Computed values

crystal & case & functional & remark & relative energy with respect to the wurtzite film [meV per formula unit] \\
\hline
layered hexagonal (held flat) GaN with Mg on 8.33% of the cation sites and Zr on 8.33% of the cation sites & clamped to the wurtzite phase's (0001) plane at 0% biaxial strain, one quasi-random Ga40Mg4Zr4N48 cell & r2SCAN+rVV10 & not checked against measurements & 433.9 \\
magnesium and silicon co-doped AlN, hexagonal BN-like polymorph with planarity enforced, 16.7% and 16.7% of cation sites respectively & in-plane lattice fixed to that of wurtzite (0001) at +1% biaxial strain, one Al$_{32}$Mg$_{8}$Si$_{8}$N$_{48}$ special quasirandom structure & LDA & not checked against measurements & 329.9 \\